r2SCAN+rVV10 gives the reaction O-[C3H9Si]* + Mn(iPr-amd)2 → O-Mn(iPr-amd)* + [C3H9Si]iPr-amd (Mn(iPr-amd)2 = bis(N,N'-diisopropylacetamidinato)manganese) at a full inhibitor layer of (dimethylamino)trimethylsilane (bound by SiMe3(NMe2) + H* → SiC3H9* + C2H7N; 2.8 per nm²), less one molecule per cell, on a-SiO2 (4.1 OH/nm²) (supercell area of 1.45 nm²) (remark: not checked against measurements; one patch of a glass that a learned potential made; the slab has a lower form) a ΔE_rxn (separated reactants → adsorbed products) of 0.37 eV and a reaction energy from the separated reactants to the separated products of 0.64 eV.